Computed values

According to r2SCAN+rVV10, TlYTe<sub>2</sub> (space group P-3m1, #164) has a calculated bandgap of 0.2 eV.
At the vdW-DF3-opt2 level, NeArAs4O6 (space group P6/mmm) shows a calculated bandgap of 3.1 eV.
According to DD-r2SCANH with spin-orbit coupling, TlBiO<sub>2</sub> (space group P2<sub>1</sub>/m, #11) has a calculated bandgap of 2.4 eV.
According to r²SCAN, ZrCuGe (space group Pnma, #62) has a calculated bandgap of 0.0 eV.